Computed values

Within DFT (r2SCAN), a (010) slab of CaLa3Au2 [Pmc21] (Ca-terminated, with Au beneath) is found to have a mean in-plane tensile surface stress of 0.5 N/m. P_i migration in monoclinic GeP (path: the easiest) was studied in r²SCAN+rVV10 on a learned potential's paths, where its barrier height for migration equals 0.36 eV. Within DFT (r2SCAN), a (010) slab of Sc3ZrN4 [Cmmm] (Sc2N2-terminated, with ScZrN2 beneath) is found to have a work function of 2.2 eV. A random substitutional alloy of Zr2Si0.5Co0.5 [I4/mcm] was studied in DFT (r2SCAN), where its enthalpy of formation equals -0.4 eV per atom. Within hybrid DFT (HSE06), the (110) surface of Zn4B6O12Te [I-43m] (ending in half a plane of B over 2 O, from the bulk band edges) is found to have an IP of 7.9 eV. A lithium substitutional on strontium in SrAl2GeO6 [C2/c] was studied in r²SCAN with HSE06 band edges (remark: further charges may be stable), where its zero-phonon transition energy for electron capture by the q = 0 defect equals 4.12 eV, its reorganization energy for electron capture by the q = 0 defect equals 1.57 eV, its average vibrational quantum for electron capture by a centre of charge 0 equals 63 meV, its lower-bound estimate of the Huang–Rhys parameter S for electron trapping in charge state 0 equals 24.9, its classical nonradiative multiphonon (NMP) barrier for electron capture in charge state 0 equals 1.04 eV and its emission peak energy for radiative electron capture in charge state 0 equals 2.55 eV. Within hybrid DFT (HSE06), a (101) slab of GaBr2 [Pnna] (Ga-terminated, with Br beneath, from the bulk band edges) is found to have an electron affinity (EA) of 3.0 eV. Within r²SCAN+U, a (10-1) slab of phosphophyllite (Zn2Fe(PO4)2·4H2O) (H-terminated, with a half layer of H and H beneath) is found to have an outward shift δz of outer H atoms with respect to mid-slab of -0.95 Å. A (011) slab of AuGa [Pnma] (Ga-terminated, with Au beneath) was studied in DFT (r2SCAN), where its surface formation energy equals 0.8 J/m^2. A nickel substitutional on silver in Ag3BO3 [R-3c] was studied in r²SCAN with HSE06 band edges, where its zero-phonon line (ZPL) for hole capture at q = 0 equals 1.34 eV, its E_rel (h⁺ capture at q = 0) equals 0.33 eV, its mean phonon energy Eph for capture of a hole by the 0 charge state equals 56 meV, its classical hole capture barrier from the configuration coordinate diagram (initial charge 0) equals 0.78 eV, its Eem (radiative h⁺ capture, initial charge 0) equals 1.01 eV and its emission bandwidth at 300 K for hole capture by a center of charge 0 equals 0.36 eV. Within DFT (r2SCAN), the (110) surface of Tl2AlF5 [Cmcm] (ending in half a plane of Tl over 2 F) is found to have a surface formation energy of 0.1 J/m^2. An oxygen vacancy in rutile (TiO2) was studied in hybrid DFT (HSE06) (remark: sensitive to the host's soft mode), where its net magnetic moment of the defect with charge +2 equals 0 Bohr magnetons, its net magnetic moment of the defect with charge +1 equals 1 Bohr magnetons and its net magnetic moment of the defect with charge 0 equals 2 Bohr magnetons. A (100) slab of Nb3Sb [Pm-3n] (Nb-terminated, with Nb2Sb beneath) was studied in DFT (r2SCAN), where its work function equals 3.6 eV. A (0001) slab of MnPdGe [P-62m] (Mn3Ge-terminated, with Pd3Ge2 beneath) was studied in DFT (r2SCAN), where its work function equals 3.9 eV. A (0001) slab of Co3Sn2S2 [R-3m] (terminated by a half layer of Sn, with S beneath) was studied in DFT (r2SCAN), where its surface formation energy equals 0.6 J/m^2. Within DFT (r2SCAN), a (110) slab of YbAg [Pm-3m] (YbAg-terminated, with YbAg beneath) is found to have a surface formation energy of 0.8 J/m^2. A neutral rhodium vacancy in LaRhSi2 [Cmcm] (Rh-rich) was studied in DFT (r2SCAN) (remark: ends as Si on Rh's site beside a vacancy of Si), where its ΔEf without atomic relaxation equals 3.02 eV and its net moment change equals 0.0 Bohr magnetons. A (001) slab of Ag2In2TeSe3 [C2] (Ag-terminated, with Te beneath, from the bulk band edges) was studied in hybrid DFT (HSE06), where its IP equals 5.6 eV. A (20-1) slab of NiBi2 [C2/m] (terminated by a half layer of Bi, with Bi beneath) was studied in DFT (r2SCAN), where its outward shift δz of outer Bi atoms with respect to mid-slab equals -0.32 Å. Within hybrid DFT (HSE06), a (010) slab of double perovskite Y2NiMnO6 (O-terminated, with O and Y beneath, from the bulk band edges) is found to have an IP of 6.9 eV. A lithium substitutional on strontium in SrAs2O6 [P-31m] was studied in hybrid DFT (HSE06), where its trap level Et − Ev (+1/-1) equals 1.26 eV and its trap depth Ec − Et (+1/-1) equals 4.33 eV. Within r²SCAN+U, a (310) slab of Mg3NiO4 [Pm-3m] (terminated by NiO (out of MgNiO2), with a half layer of Mg2O2 and MgNiO2 beneath, from the bulk band edges) is found to have an electron affinity (EA) of 1.8 eV. Hydrogen at an interstitial site in NaW2O5(AsO4) [P212121] (in the growth that favours it most) was studied in r²SCAN with HSE06 band edges (remark: further charges may be stable), where its charge-state +1 formation energy (EF at the VB maximum) equals -2.32 eV. A (101) slab of TiW7 [P4/mmm] (terminated by 2 W, with 2 W and 2 W beneath) was studied in DFT (r2SCAN), where its work function equals 4.2 eV.